Simulation summary

formula, system, functional, remark, A_iso(¹¹⁵In) [MHz], principal ¹¹⁵In hyperfine coupling constant of least magnitude [MHz], A_mid(¹¹⁵In) (hyperfine principal value of intermediate magnitude) [MHz], largest-magnitude principal value of the ¹¹⁵In hyperfine tensor [MHz]
InGaZnO4 with an amorphous structure, "In atom (neighbours O at 2.11, 2.11, 2.12 and 2.17 Å; nearest metal Zn at 3.06 Å; 2.14 Å from the defect) at an O vacancy (charge +1; the missing O was bonded to 2 In, 1 Ga and 1 Zn; nearest metals In at 2.1 Å, In at 2.2 Å, Ga at 2.4 Å, Zn at 2.5 Å and In at 3.2 Å)", LAK on r2SCAN geometries, not checked against measurements; a learned potential made the glass; the isotropic part lacks core polarization; this form is never the stable one in HSE06, 1331, 1275, 1280, 1437